DFT results

According to rSCAN, VFePd3Ni3 in P-4m2 has a density of electronic states g(E) within roughly 0.4 eV on either side of the Fermi level of 0.714 states/eV per atom, a spin polarization P close to the Fermi level of -12.22 % and a maximum site-projected spin moment of 3.351 Bohr magnetons.
According to PBEsol, a neutral boron antisite on the iron site in calcite-type FeBO3 (40 atoms/cell) has a net spin magnetic moment per cell of 5 Bohr magnetons and a maximum site-projected spin moment of 3.637 Bohr magnetons.